Computed values

At the transition-state theory on ωB97M-V//r2SCAN+rVV10 level, the reaction O-H* + HfI4 → O-HfI3* + HI at a full inhibitor layer of bis(dimethylamino)dimethylsilane (bound by SiMe2(NMe2)2 + H* → SiC4H12N* + C2H7N; 1.7 per nm²), less one molecule per cell, on a-HfO2 slab with 6.7 surface OH per nm² (1.19 nm² cell, gas at 10 Pa) (remark: not checked against measurements; from a constrained structure, not a true saddle; one patch of a glass that a learned potential made; the top may be a constrained point on the way into the layer; with estimated vibrations) shows an Arrhenius activation energy Ea with the adsorbed state as initial state, T = 250 °C of 0.22 eV, a log10 of the forward rate constant from the adsorbed state (s⁻¹) at 250 °C of 11.4 and a log10 γ (γ = reaction probability per collision) at 250 °C of 0.0.

At the DFT-HSE06 level, a sulfur substitutional (S_Si) in Si (in its lowest form at each charge) shows a V_rel (q = +1, EF = VBM) of -0.3 Å^3, a defect relaxation volume in charge state +1 at EF = E_CBM of -3.2 Å^3, a formation energy shift per percent of tensile biaxial (001) strain, q = +1, at EF = EV of 2 meV/% and a formation energy change per unit tensile strain under [110] uniaxial stress, q = +1, EF at the valence band maximum of 1 meV/%.

At the scalar-relativistic r2SCAN level, the Ca + V system (two neutral atoms in free space) (lowest electronic state found, the interaction energy over the bare nuclei's repulsion) (remark: not checked against measurements) shows a screening function Φ(R = 0.2 Å) of 0.266, a screening function Φ(R = 0.25 Å) of 0.209, a screening function Φ(R = 0.3 Å) of 0.165, a screening function Φ(R = 0.35 Å) of 0.130, a screening function Φ(R = 0.4 Å) of 0.104 and a screening function Φ(R = 0.45 Å) of 0.0839.

At the LAK on r2SCAN geometries level, an In atom (neighbours O at 2.09, 2.12, 2.14, 2.25, 2.31 and 2.40 Å; nearest metal Zn at 2.99 Å; 2.75 Å from the defect) at interstitial H (charge 0; as H on metal; nearest metals Zn at 1.7 Å, Zn at 1.9 Å, In at 2.7 Å, Ga at 2.9 Å and Ga at 3.1 Å) in InGaZnO4 (amorphous, quench rate = 270 K/ps) (remark: a learned potential made the glass; the structure isn't a minimum in HSE06; this form is never the stable one in HSE06) shows an integrated s spin density within the atom's PAW sphere of -0.003 electrons, a p component of the local spin magnetization in the PAW sphere of -0.003 electrons and a l = 2 spin population in the atom's PAW augmentation sphere of -0.001 electrons.